DFT results

## amorphous Ga-Zn-O with Ga:Zn = 1:1, Ga atom (bonded to 4 O; 2.68 Å from the defect) at an O vacancy holding one H (charge +1; as H on metal; the missing O was bonded to 2 Ga and 1 Zn; nearest metals Ga at 1.8 Å, Ga at 2.7 Å, Zn at 3.0 Å, Zn at 3.5 Å and Ga at 3.6 Å)
DFT (r2SCAN) results
remark: such values missed their lab check; a learned potential made the glass
quadrupole coupling C_Q of ⁷¹Ga: 33.2 MHz
field-gradient asymmetry η: 0.68

## amorphous In-Ga-O with In:Ga = 1:5, Ga atom (bonded to 6 O at 1.95 to 2.15 Å), defect-free, melt-quenched sample 8
HSE06 on r2SCAN geometries results
remark: such values missed their lab check; a learned potential made the glass
quadrupole coupling C_Q of ⁷¹Ga: -7.9 MHz

## amorphous Ga-Zn-O with Ga:Zn = 2:1, Ga atom (bonded to 4 O; 3.49 Å from the defect) at an O vacancy (charge +2; the missing O was bonded to 2 Ga and 1 Zn; nearest metals Ga at 1.9 Å, Ga at 2.2 Å, Zn at 2.5 Å, Ga at 3.4 Å and Ga at 3.5 Å)
HSE06 on r2SCAN geometries results
remark: such values missed their lab check; a learned potential made the glass
quadrupole coupling C_Q of ⁷¹Ga: -12.2 MHz

## reduced-density amorphous InGaZnO4 (ρ = 5.53 g cm⁻³), Ga atom (bonded to 4 O; 3.78 Å from the defect) at interstitial H (charge +1; as a hydroxyl; nearest metals Ga at 2.3 Å, Zn at 2.4 Å, Zn at 2.5 Å, Zn at 2.5 Å and Ga at 2.9 Å)
HSE06 on r2SCAN geometries results
remark: such values missed their lab check; a learned potential made the glass
quadrupole coupling C_Q of ⁷¹Ga: 25.0 MHz

## amorphous In-Ga-O with In:Ga = 2:1, Ga atom (bonded to 4 O; 2.51 Å from the defect) at an O vacancy with one H 4.4 Å away (charge +1; as H on metal; the missing O was bonded to 1 In and 2 Ga; the metals nearest to the vacant site are Ga at 2.1 Å, Ga at 2.5 Å, In at 2.7 Å, In at 3.1 Å and Ga at 3.2 Å)
LAK on r2SCAN geometries results
remark: such values missed their lab check; a learned potential made the glass
quadrupole coupling C_Q of ⁷¹Ga: -19.0 MHz

## amorphous Ga2O3, Ga atom (bonded to 5 O; 3.67 Å from the defect) at an O vacancy holding two H (charge +2; as one H on metal and a hydroxyl; the missing O was bonded to 3 Ga; nearest metals Ga at 1.9 Å, Ga at 2.3 Å, Ga at 2.5 Å, Ga at 2.7 Å and Ga at 2.9 Å)
DFT (r2SCAN) results
remark: such values missed their lab check; a learned potential made the glass
quadrupole coupling C_Q of ⁷¹Ga: 25.1 MHz
field-gradient asymmetry η: 0.58

## In-Ga-Zn oxide (amorphous, 1:2:1 metal atomic ratio), Ga atom (bonded to 5 O at 1.85 to 2.22 Å), defect-free, melt-quenched sample 5
HSE06 on r2SCAN geometries results
remark: such values missed their lab check; a learned potential made the glass
quadrupole coupling C_Q of ⁷¹Ga: 17.0 MHz

## amorphous In-Ga-O with In:Ga = 1:2, Ga atom (bonded to 4 O; 2.77 Å from the defect) at interstitial H (charge -1; as H on metal; nearest metals Ga at 1.5 Å, Ga at 2.8 Å, Ga at 3.0 Å, Ga at 3.3 Å and In at 3.4 Å)
HSE06 on r2SCAN geometries results
remark: such values missed their lab check; a learned potential made the glass; usually not the lowest form at this charge
quadrupole coupling C_Q of ⁷¹Ga: 20.9 MHz

## amorphous Ga-Zn oxide (Ga:Zn = 5:1), Ga atom (bonded to 5 O; 2.73 Å from the defect) at interstitial H (charge -1; as a hydroxyl; nearest metals Ga at 2.4 Å, Ga at 2.6 Å, Ga at 2.7 Å, Zn at 3.0 Å and Ga at 3.2 Å)
HSE06 on r2SCAN geometries results
remark: such values missed their lab check; a learned potential made the glass; metals trap two of the electrons
quadrupole coupling C_Q of ⁷¹Ga: 10.4 MHz

## In-Ga-Zn oxide (amorphous, 2:1:2 metal atomic ratio), Ga atom (bonded to 4 O; 3.88 Å from the defect) at interstitial H (charge +1; as a hydroxyl; nearest metals Zn at 2.5 Å, In at 2.7 Å, Zn at 2.7 Å, In at 2.8 Å and In at 3.5 Å)
HSE06 on r2SCAN geometries results
remark: such values missed their lab check; a learned potential made the glass; includes a lasting rearrangement of the glass
quadrupole coupling C_Q of ⁷¹Ga: -12.5 MHz

## In-Ga-Zn oxide (amorphous, 1:4:1 metal atomic ratio), Ga atom (bonded to 5 O; 3.32 Å from the defect) at an O vacancy holding one H (charge -1; as H on metal; the missing O was bonded to 1 In and 2 Ga; nearest metals In at 1.7 Å, Ga at 1.9 Å, Ga at 1.9 Å, Ga at 3.2 Å and Ga at 3.6 Å)
HSE06 on r2SCAN geometries results
remark: such values missed their lab check; a learned potential made the glass; metals trap two of the electrons, and in HSE06 such forms are almost never as stable as charge +1; the sign means little, as η is near 1
quadrupole coupling C_Q of ⁷¹Ga: -14.8 MHz

## In-Ga-Zn oxide (amorphous, 1:1:2 metal atomic ratio), Ga atom (bonded to 4 O at 1.80 to 1.89 Å) (the highest in coupling of 3 such), defect-free, melt-quenched sample 8
DFT (r2SCAN) results
remark: such values missed their lab check; a learned potential made the glass
quadrupole coupling C_Q of ⁷¹Ga: 20.0 MHz
field-gradient asymmetry η: 0.56

## In-Ga-Zn oxide (amorphous, 2:1:3 metal atomic ratio), Ga atom (neighbours O at 1.82, 1.82, 1.87 and 1.91 Å; nearest metal Ga at 2.89 Å; 2.25 Å from the defect) at interstitial H (charge +1; as a hydroxyl; nearest metals Ga at 2.2 Å, Zn at 2.4 Å, Zn at 2.6 Å, Ga at 2.9 Å and In at 2.9 Å)
HSE06 on r2SCAN geometries results
remark: such values missed their lab check; a learned potential made the glass
quadrupole coupling C_Q of ⁷¹Ga: -21.2 MHz
field-gradient asymmetry η: 0.24

## amorphous In-Ga-Zn oxide (In:Ga:Zn = 2:3:1), Ga atom (bonded to 4 O and 1 H; to 5 O without the defect; 1.92 Å from the defect) at an O vacancy holding one H (charge -1; as H on metal; the missing O was bonded to 1 In, 2 Ga and 1 Zn; nearest metals Zn at 1.6 Å, Ga at 2.0 Å, Ga at 2.1 Å, In at 2.5 Å and Ga at 2.9 Å)
LAK on r2SCAN geometries results
remark: such values missed their lab check; a learned potential made the glass; it may ionize in a larger cell; metals trap two of the electrons, and in HSE06 such forms are almost never as stable as charge +1
quadrupole coupling C_Q of ⁷¹Ga: 23.1 MHz

## amorphous Ga-Zn-O with Ga:Zn = 1:5, Ga atom (bonded to 4 O at 1.80 to 1.93 Å), defect-free, melt-quenched sample 7
HSE06 on r2SCAN geometries results
remark: such values missed their lab check; a learned potential made the glass
quadrupole coupling C_Q of ⁷¹Ga: 35.5 MHz

## In-Ga-Zn oxide (amorphous, 1:3:6 metal atomic ratio), Ga atom (bonded to 4 O at 1.82 to 1.94 Å), defect-free, melt-quenched sample 7
DFT (r2SCAN) results
remark: such values missed their lab check; a learned potential made the glass
quadrupole coupling C_Q of ⁷¹Ga: 19.4 MHz
field-gradient asymmetry η: 0.38